DFT results

| Compound | System | Method | Remark | EB(Nb 3d5/2) (EF = 0, calibrated to one experimental line) [eV] |
|---|---|---|---|---|
| clean NiSi(010) surface (indexed in Pnma with b as the shortest axis) | Nb atom (in Cl3Nb; bonded to 3 Cl, and to 4 Si and 4 Ni of the surface) of reacted NbCl5 (split into Cl3Nb (on Ni and Si), Cl (on Si) and Cl (on Ni and Si)), coverage 0.89 per nm² | RPBE ΔSCF on r²SCAN+rVV10 geometries | its lab check passed, but had no case like this; the thin slab distorts; the surface is metastable, as it has a lower form; its calibration, in a metal, may not carry over; other products may be lower; less sure for a transition metal in a compound | 203.45 |